Computed values

| formula | symmetry | method | energy of mixing from Ba2SrIn2As4 and Ba2SrIn2P4 in the C2/m structure [meV/atom] |
|---|---|---|---|
| Ba2SrIn2AsP3 | Cm, No. 8 | HSE06 | 5.525 |